{"formula": "4H-silicon carbide", "sg": "P63mc, hexagonal", "case": "Ag_{Si}, 4H polytype, charge 0, spin 3/2, on the hexagonal site of Si, about C3v symmetry, nucleus: Si with 4 C at 1.84 to 1.89 Å, 3.11 Å from the atom with the most spin, mean of 6 alike", "xc": "HSE06", "integrated spin magnetization in the atom's Voronoi volume [electrons]": 0.012, "integrated s spin density inside the atomic PAW sphere [electrons]": -0.002, "p contribution to the site's PAW-sphere spin magnetisation [electrons]": -0.004, "d-orbital spin population in the atom's PAW sphere [electrons]": 0.010}
{"formula": "fluorinated monoclinic HfO2(001), with 7.6 bridging F per nm²", "case": "B atom (bonded to 3 F, and to O of the surface) of intact adsorbed BF3, coverage 0.95 per nm²", "xc": "PBEsol ΔSCF on r2SCAN+rVV10 geometries", "remark": "not checked against measurements; one of several forms of this termination; the surface is metastable, as it has a lower form", "B 1s XPS peak shift in binding energy, referenced to B with 3 bonded F neighbours in BF3 vapour [eV]": -2.69}
{"formula": "a-Al2O3 on a-InGaZnO4", "case": "O atom (bonded to 1 Ga at 1.83 Å, 1 Al at 1.84 Å and 1 Cu at 1.91 Å; bonded to the added Cu; 0.7 Å into the amorphous InGaZnO4 from the interface) at Cu on Ga's site with added H (charge 0; spin moment 1 μB; 1.5 Å into the amorphous InGaZnO4 from the interface) in a stack", "xc": "r2SCAN ΔSCF on HSE06 geometries", "remark": "atoms' shifts narrowly missed their lab check; one small model of the interface; the mean of any spin-split line; includes a wider rearrangement of the stack", "O 1s core-level shift relative to the same atom in the defect-free structure [eV]": 0.45}
{"formula": "tetragonal TaAs (tantalum arsenide)", "sg": "I41md, tetragonal", "case": "freestanding NW (wire axis ∥ [100], D = 1.86 nm), 54 atoms per unit cell, composition Ta27As27", "xc": "r2SCAN", "fraction of bulk bonds broken in the ideal cut (bond cutoff 3.13 Å) [%]": 12, "share of atoms with fewer nearest neighbours than in the bulk (ideal cut) [%]": 33}
{"formula": "aqueous cleavage of the Si-H bond of SiH2(NH2)-H (a cluster model of hydrogen-rich nitride or polysilazane) by HF", "case": "microsolvated by 3 additional waters, etchant at 1 mol L⁻¹, second alternative to the lowest-energy path found, associative mechanism", "xc": "DLPNO-CCSD(T)/CBS//B3LYP-D4 plus ωB97M-V/SMD solvation", "remark": "this method missed its lab check", "Δ‡G at 25 °C (greatest increase from the reactants or any preceding local minimum) [kJ/mol]": 124.0}
{"formula": "heavily carbon-doped AlP (F-43m, 1.5×10²¹ dopant atoms/cm³ on 6.25% of the phosphorus sites)", "case": "without spin-orbit coupling, periodic arrangement of neutral dopant atoms, undoped bulk r2SCAN cell dimensions", "xc": "HSE06 on r2SCAN geometries", "remark": "this method missed its lab check", "computed ΔEg (undoped host, same hole density, jellium background) [eV]": 0.023, "hole effective mass from the plasma frequency (undoped host in jellium, same p) [m₀]": 0.637, "unscreened plasma energy of the undoped host at the same hole concentration with a jellium background [eV]": 1.81}
{"formula": "beta-silicon nitride", "case": "(Al_{Si} + Al_{Si}) complex, charge-state-specific ground-state geometry", "xc": "HSE06", "remark": "the supercell may bias an open shell's anisotropy; not checked against measurements", "change in formation energy per unit tensile biaxial strain in the (001) plane for charge state -1 with the Fermi level at the valence band maximum [meV/%]": -251, "dE_f/dε for uniaxial stress ∥ [100] (ε > 0 in tension, q = -1, EF = E_VBM, min. over orientations) [meV/%]": -99, "max. dE_f/dε over orientations (uniaxial stress ∥ [100], tensile ε > 0, q = -1, EF = E_VBM) [meV/%]": -59}
{"formula": "TS of the Nb(CH2)(CH3)2Cl2 + HCl abstraction channel in the gas-phase reaction of Cl atoms with Nb(CH3)3Cl2", "case": "doublet reaction channel", "xc": "ωB97X-D3(BJ)", "C-H distance (breaking bond) [Å]": 1.37, "MBO of the breaking C–H bond": 0.42, "d(Cl–H) of the forming bond [Å]": 1.49, "Mayer bond order of the developing chlorine–hydrogen bond": 0.56}
{"formula": "interstitial H near the interface of pseudomorphic In0.5Ga0.5P on GaAs(001)", "case": "4.2 Å into the GaAs from interface 1, bonded to 1 As + 1 Ga at charge +1, bonded to 1 Ga at charge -1", "xc": "HSE06", "remark": "one site in one model; a metastable level; its depth differs with its charge; this method missed its lab check; includes rebonding", "ΔQ between the relaxed geometries of charge states 0 and -1 [amu^½ Å]": 9.9}
{"formula": "the product complex of the gas-phase protolysis Hf(N(CH3)2)3Cp + CH3OH → Hf(N(CH3)2)2(CH3O)Cp + HN(CH3)2", "case": "singlet", "xc": "ωB97X-D3(BJ)", "S − ΣS(free reactants) at 298 K, 1 bar [J/(mol K)]": -189.1, "sum of Hirshfeld charges on the atoms of the first reactant [e]": 0.14}
{"formula": "aluminum and niobium co-doped tetragonal-phase HfO2 (P42/nmc), at 6.25% and 6.25% of cation sites, respectively", "case": "epitaxially strained to the (001) plane of the polar phase at +2% biaxial strain, in its own lowest-energy orientation, single Hf28Al2Nb2O64 SQS", "xc": "PBEsol", "remark": "the same calculation in r2SCAN+rVV10 missed its lab check; the tetragonal cell is distorted, and is tetragonal only on average", "excess energy over the monoclinic thin film [meV per formula unit]": 94.8}
{"formula": "otherwise adsorbate-free InP(110) surface", "case": "reaction C2H5* + H* → C2H6(g) (recombinative desorption) at two bonded surface atoms (In-C2H5 and P-H), 1.47 nm² surface cell", "xc": "r2SCAN+rVV10", "change in activation barrier due to zero-point energy [eV]": -0.09, "ZPE correction to the reaction energy, with separated products as the final state [eV]": 0.06}
{"formula": "amorphous indium gallium oxide with an atomic In:Ga ratio of 1:1", "case": "O atom (neighbours In at 2.13 Å (which has 6 O), In at 2.14 Å (5 O), In at 2.16 Å (6 O)), no defects, quench #5", "xc": "r2SCAN ΔSCF", "remark": "not checked against measurements; a learned potential made the glass", "O 1s XPS binding energy shift vs. the mean over O atoms in the defect-free film [eV]": -0.62}
{"formula": "initially bare GaAs(110), then modified (added Cl: 1.5 per nm²)", "case": "recoil ejection of AsCl from the surface, kick along the outward normal to the group AsCl as a whole, which has 3 As-Ga bonds to the surface and whose As lies 1.99 Å below the highest atom, 1.35 nm² cell at 0 K, one trajectory after a recoil of 6.19 eV", "xc": "r2SCAN molecular dynamics", "normal translational energy of AsCl at t = 16.25 fs [eV]": 5.55, "normal translational energy of AsCl at t = 33.61 fs [eV]": 4.30, "normal translational energy of AsCl at t = 52.86 fs [eV]": 3.10, "normal translational energy of AsCl at t = 76.21 fs [eV]": 2.06, "normal translational energy of AsCl at t = 107.47 fs [eV]": 1.16, "normal translational energy of AsCl at t = 147.66 fs [eV]": 0.67}
{"formula": "H_i defect in amorphous In-Hf oxide, cation ratio In:Hf = 5:1", "case": "model 1 (155 atoms/cell)", "xc": "HSE06 (relaxed in HSE06)", "remark": "a learned potential made the glass; the activation energy is too high, to judge by measurements on In-Ga-Zn oxides", "long-range diffusion barrier relative to the most stable site, q = +1 [eV]": 1.44}
{"formula": "otherwise H-covered Si(110)", "case": "reaction BCl3(g) → BCl2* + Cl* (dissociative adsorption) at two top atoms that face each other across a trough (bare Si and bare Si), 1.25 nm² cell", "xc": "r2SCAN+rVV10", "zero-point vibrational contribution to the energy of reaction, with the separated reactants as the zero of energy and the product as the final state [eV]": 0.04}
{"formula": "a-SiO2 with a free-OH surface coverage of 1.4 groups/nm²", "case": "etch step (*O)2SiF2 + H2O(g) → (*O)SiF2(OH) + *OH (H2O breaking the Si-O back bond; once the site has reacted with 1 HF), Si site, starting coordination 2 F (1.58, 1.58 Å) + 2 O (1.59, 1.61 Å), rupture of the 1.61 Å bond, lateral cell area 1.45 nm²", "xc": "HSE06-D3(BJ)//r2SCAN+rVV10 with a ωB97M-V cluster correction", "remark": "not checked against measurements; one patch of a glass that a learned potential made; one site of one small amorphous model; the surface is metastable, as it has a lower form", "binding energy of the reactant to the surface (negative if bound) [eV]": -0.47, "product energy minus the sum of the isolated reactant energies [eV]": -0.80}
{"formula": "amorphous 1:3:6 indium-gallium-zinc oxide", "case": "Ga atom (with a share of the trapped electrons; neighbours O at 1.87, 1.87 and 1.94 Å; nearest metal Zn at 2.53 Å; 1.7 Å from the defect) at an O vacancy holding one H (charge -1; as H on metal; the missing O was bonded to 1 Ga and 3 Zn; nearest metals Zn at 1.5 Å, Ga at 1.7 Å, Zn at 2.0 Å, Zn at 2.3 Å and Ga at 3.5 Å)", "xc": "LAK ΔSCF on r2SCAN geometries", "remark": "not checked against measurements; a learned potential made the glass; metals trap two of the electrons, and in HSE06 such forms are almost never as stable as charge +1; without the cell's charged background, about 0.2 eV higher per unit of positive charge", "Ga 2p XPS binding energy shift vs. the mean over Ga atoms in the defect-free film [eV]": -0.60}
{"formula": "the reaction CO* → C* + O* on Si-terminated NiSi2(111) precovered with 7.8 CO per nm²", "case": "1.15 nm² cell", "xc": "harmonic transition-state theory on optB88-vdW//rev-vdW-DF2", "remark": "the same calculation in rev-vdW-DF2 missed its lab check on clean surfaces' barriers; the layer has a lower arrangement that the search missed; the surface itself rearranges; the layer is metastable", "log₁₀ of the reaction probability per gas-surface collision at 300 °C, without blocking by the layer": -10.9}
{"formula": "amorphous indium gallium oxide with an atomic In:Ga ratio of 2:1", "case": "Ga atom (bonded to 4 O; 3.88 Å from the defect) at interstitial H (charge -1; as H on metal; nearest metals Ga at 1.6 Å, In at 2.3 Å, In at 2.9 Å, In at 3.5 Å and In at 3.6 Å)", "xc": "LAK on r2SCAN geometries", "remark": "such values missed their lab check; a learned potential made the glass; usually not the lowest form at this charge; includes a lasting rearrangement of the glass; the sign means little, as η is near 1", "⁷¹Ga QCC (C_Q) [MHz]": -33.2}
{"formula": "NiSi", "sg": "Pnma", "case": "randomly placed Zr atoms on Si sites, 6.2 per 100 lattice sites, or 12% of the Si sites", "xc": "PBEsol", "remark": "many defects may have changed form on relaxing; a cell changed shape, which a film might not allow", "closest Zr···Zr contact [Å]": 2.95, "shortest Zr–Si distance [Å]": 2.70, "shortest Zr–Ni distance [Å]": 2.40, "closest Si···Si contact [Å]": 2.44, "shortest Si–Ni distance [Å]": 2.15, "closest Ni···Ni contact [Å]": 2.34}
{"formula": "amorphous Ga-Zn oxide (Ga:Zn = 1:1)", "case": "O atom (bonded to 2 Ga and 1 Zn; 3.22 Å from the defect) at an O vacancy holding one H (charge +1; as H on metal; the missing O was bonded to 1 Ga and 2 Zn; nearest metals Zn at 2.0 Å, Ga at 2.1 Å, Zn at 2.3 Å, Ga at 2.9 Å and Ga at 3.2 Å)", "xc": "r2SCAN", "remark": "such values missed their lab check; a learned potential made the glass", "¹⁷O quadrupole coupling C_Q (eQV_zz/h) [MHz]": -5.59, "EFG asymmetry parameter η": 0.77}
{"formula": "5-layer MoSe2 with the layer registry AbA/BcB/CaC/BcB/CaC", "case": "site order: bottom to top, uppercase = anion", "xc": "rev-vdW-DF2 with spin-orbit coupling", "remark": "not checked against measurements", "CBM at 0.56 of Γ→K vs. vacuum (top surface) [eV]": -4.354, "CBM weight on layer 1 from the bottom [%]": 18, "CBM weight on layer 2 from the bottom [%]": 30, "CBM weight on layer 3 from the bottom [%]": 25, "CBM weight on layer 4 from the bottom [%]": 22, "CBM weight on layer 5 from the bottom [%]": 6}
{"formula": "amorphous Hf2Si2O5N2", "case": "reaction Hf-O + NH3 → Hf-NH2 + H-O of one molecule with one Hf-O bond, at one 1.96 Å bond picked for a low product, with the attacked Hf bonded to 6 O, and the leaving O to 2 Hf at an angle of 147° to the bond", "xc": "transition-state theory on r2SCAN+rVV10", "remark": "not checked against measurements; a learned potential made the glass; other bonds change too; may be several orders of magnitude too high; the search is unsure in glasses with a metal; includes the molecule's move from another atom, where it may react more easily; the attacked bond doesn't fully break; no tunnelling or back reaction", "common logarithm of the rate constant in s⁻¹ at T = 25 °C, given a molecule neighboring the bond": -7.8}